{"compound": "Fe4CoAl2", "space_group": "R-3m", "system": "(01-15) surface", "method": "DFT (r2SCAN)", "work function Φ [eV]": 3.92}
{"compound": "tetragonal Zr2SiAsTe2 (0 0 1) surface", "space_group": "P-4m2, No. 115", "method": "r2SCAN+rVV10", "work function Φ [eV]": 4.63}
{"compound": "Ho2Al3Si2", "space_group": "C2/m", "system": "(11-2) surface", "method": "DFT (r2SCAN)", "work function Φ [eV]": 3.87}
{"compound": "Th2Ir6B", "space_group": "Fm-3m", "system": "(211) surface", "method": "DFT (r2SCAN)", "work function Φ [eV]": 4.11}
{"compound": "rock-salt YSb", "space_group": "Fm-3m", "system": "(001) surface", "method": "DFT (r2SCAN)", "work function Φ [eV]": 4.07}
{"compound": "monoclinic CuIn3 (1 0 1) surface", "space_group": "P21/m, No. 11", "method": "DFT (r2SCAN)", "work function Φ [eV]": 3.99}
{"compound": "rhombohedral Tb2FeCo3 (20-25) surface", "space_group": "R-3m, No. 166", "method": "DFT (r2SCAN)", "work function Φ [eV]": 3.10}
{"compound": "tetragonal RuCuBe2 (2 1 1) surface", "space_group": "P4/mmm, No. 123", "method": "DFT (r2SCAN)", "work function Φ [eV]": 4.66}
{"compound": "orthorhombic BaPt4GaGe (1 1 0) surface", "space_group": "Cmmm, No. 65", "method": "r2SCAN+rVV10", "work function Φ [eV]": 2.56}
{"compound": "orthorhombic Sr2InGe3 (2 1 1) surface", "space_group": "Pnma, No. 62", "method": "DFT (r2SCAN)", "work function Φ [eV]": 3.57}
{"compound": "CaC2-type yttrium dicarbide (1 1 0) surface", "method": "r2SCAN+rVV10", "work function Φ [eV]": 2.45}
{"compound": "tetragonal Sc2Sb (0 0 1) surface", "space_group": "P4/nmm, No. 129", "method": "DFT (r2SCAN)", "work function Φ [eV]": 2.90}
{"compound": "cubic TmRh3B (2 1 1) surface", "space_group": "Pm-3m, No. 221", "method": "DFT (r2SCAN)", "work function Φ [eV]": 4.13}
{"compound": "monoclinic Co6Al19 (0 1 0) surface", "space_group": "C2/m, No. 12", "system": "non-spin-polarized", "method": "DFT (r2SCAN)", "work function Φ [eV]": 4.37}
{"compound": "monoclinic Zr8ON2 (0 0 1) surface", "space_group": "C2/m, No. 12", "method": "r2SCAN+rVV10", "work function Φ [eV]": 3.88}
{"compound": "monoclinic Fe2Ni8Ge (1 0 0) surface", "space_group": "C2/m, No. 12", "method": "DFT (r2SCAN)", "work function Φ [eV]": 4.66}
{"compound": "hexagonal SrIn3 (0001) surface", "space_group": "P63/mmc, No. 194", "method": "DFT (PBEsol)", "work function Φ [eV]": 3.24}
{"compound": "rhombohedral Cr3N2 (20-25) surface", "space_group": "R-3c, No. 167", "method": "DFT (r2SCAN)", "work function Φ [eV]": 3.76}
{"compound": "tetragonal Zr4NiZn (0 0 1) surface", "space_group": "I422, No. 97", "system": "non-spin-polarized", "method": "DFT (r2SCAN)", "work function Φ [eV]": 4.05}
{"compound": "orthorhombic CeSiO (0 2 1) surface", "space_group": "Cmcm, No. 63", "method": "DFT (r2SCAN)", "work function Φ [eV]": 4.14}
{"compound": "monoclinic Sr2InGe (2 0 -1) surface", "space_group": "P21/m, No. 11", "method": "DFT (r2SCAN)", "work function Φ [eV]": 2.67}
{"compound": "tetragonal SrTa2Ir2 (0 0 1) surface", "space_group": "I4/mmm, No. 139", "method": "DFT (r2SCAN)", "work function Φ [eV]": 2.48}
{"compound": "orthorhombic Ti12SnSb3 (0 1 1) surface", "space_group": "Pmmm, No. 47", "method": "DFT (r2SCAN)", "work function Φ [eV]": 3.82}
{"compound": "monoclinic MnIr5 (1 1 1) surface", "space_group": "P2/m, No. 10", "method": "DFT (r2SCAN)", "work function Φ [eV]": 5.28}